First-principles data

Within r2SCAN+D4, orthorhombic Cu2S3Si (Imm2, no. 44) is found to have a m_e* of 0.40 m₀.
Within PBEsol, cubic Cs2I6Th (Fm-3m, no. 225) is found to have a m_e* of 0.94 m₀.
Within PBEsol, tetragonal Br5ClCs2Ti (I4mm, no. 107) (remark: doubtful) is found to have a m_e* of 1.81 m₀.
orthorhombic CuMoO4 (Cmcm, no. 63) was studied in HSE03, where its m_e* equals 3.35 m₀.
CdI2-type SiS2 (P-3m1) was studied in HISS, where its m_e* equals 0.38 m₀.
orthorhombic CaGeO4Pb (Fdd2, no. 43) was studied in PBEsol (remark: doubtful), where its m_e* equals 1.04 m₀.
A 2D slab of rhombohedral AlPSe3 (R3, no. 146) (2 layers) was studied in LDA, where its m_e* equals 0.20 m₀.
monoclinic K2LiNaO4Pb (Cm, no. 8) was studied in r2SCAN, where its m_e* equals 0.45 m₀.
orthorhombic O16Pt4SSe3 (Imm2, no. 44) was studied in r2SCAN+D3(BJ), where its m_e* equals 0.54 m₀.
Within sX-LDA, monoclinic Al2InP3 (Cc, no. 9) is found to have a m_e* of 0.32 m₀.
monoclinic Al2GaInSe6 (Cm, no. 8) was studied in r2SCAN+D3(BJ), where its m_e* equals 0.21 m₀.
Al7BSb8 (Imm2) was studied in TASK, where its m_e* equals 0.20 m₀.
Within HSE06, CaTlTeI (R3m) (remark: doubtful) is found to have a m_e* of 0.86 m₀.
Within HLE16, tetragonal AgCuIn2Se4 (I-42m, no. 121) is found to have a m_e* of 0.13 m₀.
A sheet of AlCl3 (R-3) (1 layer) was studied in r2SCAN+D3(BJ), where its m_e* equals 1.32 m₀.
Within HLE17, cubic As4Ba8SSe (F-43m, no. 216) is found to have a m_e* of 0.69 m₀.
NaLiTeF6 (P312) was studied in WC, where its m_e* equals 1.88 m₀.
triclinic Bi2HfO5SSr (P1, no. 1) was studied in PBEsol, where its m_e* equals 0.76 m₀.
Within rVV10, a 2D slab of monoclinic Pt2S2Se4Zr (Cm, no. 8) (4 layers) is found to have a m_e* of 0.45 m₀.
monoclinic LaNa2SbTe4 (P2/m, no. 10) was studied in HSEsol (remark: doubtful), where its m_e* equals 0.22 m₀.
trigonal F2HfO6P2 (P-3m1, no. 164) was studied in r2SCAN+D3(BJ), where its m_e* equals 0.95 m₀.
Within rev-vdW-DF2, rhombohedral AlBr6GaPb (R3, no. 146) is found to have a m_e* of 0.46 m₀.
monoclinic Mo2Se3Te (P2/m, no. 10) was studied in rev-vdW-DF2, where its m_e* equals 0.58 m₀.
triclinic O6PdPtSe2 (P-1, no. 2) was studied in r2SCAN+rVV10, where its m_e* equals 1.49 m₀.
orthorhombic AsLi9Sb2 (Immm, no. 71) was studied in r2SCAN, where its m_e* equals 0.37 m₀.
rhombohedral Bi2S2Te (R-3m, no. 166) was studied in LDA, where its m_e* equals 0.15 m₀.
monoclinic Pt3S8Sn (P2/m, no. 10) was studied in HSE12s, where its m_e* equals 0.49 m₀.
cubic N8Si5Sn (F-43m, no. 216) was studied in GLLB-SC, where its m_e* equals 0.49 m₀.
Within r2SCAN, monoclinic As4CdSi2Zn (C2, no. 5) is found to have a m_e* of 0.10 m₀.
Within PBEsol, tetragonal BaLu2O5Sr2Te (I4mm, no. 107) is found to have a m_e* of 0.43 m₀.
Within r2SCAN, orthorhombic Au2S5SeTh2Tl2 (Amm2, no. 38) (remark: doubtful) is found to have a m_e* of 0.78 m₀.
monoclinic AgAlCdTe3 (Cm, no. 8) was studied in HISS+SOC, where its m_e* equals 0.14 m₀.